Calculated properties

Within DD-PBE0 on HSE06 geometries, a pair made of a carbon substitutional on oxygen and an aluminum substitutional on hafnium (C_O–Al_Hf) in ordered Hf0.5Zr0.5O2 [Pc, no. 7] (polar orthorhombic phase, Hf and Zr in alternate (001) planes, charge 0, spin 1/2, on the O site with 2 Hf and 1 Zr at a mean 2.11 Å, about C1 symmetry, nucleus: Hf with 7 O at 2.09 to 2.28 Å, 3.11 Å from the atom with the most spin) (remark: the isotropic part lacks core polarization) is found to have a ¹⁷⁷Hf Fermi contact hyperfine interaction of 23.6 MHz and a ¹⁷⁷Hf anisotropic hyperfine parameter b (A∥ = a + 2b) of 1.17 MHz.
Within PBEsol on HSE06 geometries, a manganese substitutional on hafnium (Mn_Hf) in zircon-type HfSiO4 (charge 0, spin 3/2, about C2v symmetry, nucleus: Hf with 8 O at 2.09 to 2.27 Å, 3.47 Å from the atom with the most spin, mean of 2 alike) (remark: hardly checked against measurements for such a metal; the isotropic part lacks core polarization) is found to have a ¹⁷⁷Hf Fermi contact hyperfine interaction of 2.25 MHz and a ¹⁷⁷Hf anisotropic hyperfine parameter b (A∥ = a + 2b) of 0.23 MHz.
A pair made of a zirconium substitutional on hafnium and a tungsten substitutional on hafnium (Zr_Hf–W_Hf) in m-HfO2 (charge +1, spin 1/2, about C1 symmetry, nucleus: Hf with 7 O at 2.04 to 2.28 Å, 3.41 Å from the atom with the most spin) was studied in r²SCAN on HSE06 geometries (remark: hardly checked against measurements for such a metal; the isotropic part lacks core polarization), where its ¹⁷⁷Hf Fermi contact hyperfine interaction equals 6.46 MHz and its ¹⁷⁷Hf anisotropic hyperfine parameter b (A∥ = a + 2b) equals 0.61 MHz.